## In vacancy near the interface of HfO2 on an In-terminated InAs(001) surface, 1.0 Å into the InAs from interface 2, the lower cation-terminated (001) face of InAs against HfO2, at a site bonded to 2 As + 2 O
DFT (r2SCAN) results
remark: one site in one model; shallow levels aren't counted; the defect moves or rebonds away from this site
defect charge q stable over the whole InAs bandgap: 3 e